Computed values

With TASK, we obtain for an O vacancy near the SiO2/4H-SiC(11-20) interface (3.0 Å into the amorphous SiO2 from interface 2, at a site bonded to 2 Si) (remark: one site in one model; shallow levels aren't counted) a stable net charge throughout the forbidden gap of the 4H polytype of SiC of 0.00 e.